When Cs4K3NaCl8 (R-3m) is calculated with r²SCAN+rVV10, the energy separation ΔE to the next valence band is 0.00 eV.